hydrogen interstitial in a-InGaZnO<sub>4</sub>, 168-atom sample no. 1, Fermi level at the conduction band minimum, against ½H2; r²SCAN (remark: a learned potential made the glass; not checked against measurements); formation energy E^f[X^q] of the lowest-energy site, q = +1 -1.17 eV; formation energy E<sub>f</sub> at the most favorable site for charge -1, with the -1 state restricted to the hydride 0.71 eV